DFT results

Hg4SSe3 in Amm2 was studied in HSE06, where its atomic volume equals 29 Å3/atom.
SrAu$_6$Si in R$\bar{3}$m, no. 166 was studied in MACE-MPA-0 (machine-learned potential), where its atomic volume equals 22 Å3/atom.